Simulation summary

PBEsol predicts that manganese diffusion along the Σ5 (210)[001] symmetric tilt grain boundary in fcc rhodium (remark: the same calculation in r2SCAN missed its lab check) has a segregation energy from the energetically most favorable site in bulk rhodium (negative if exothermic) of -0.15 eV.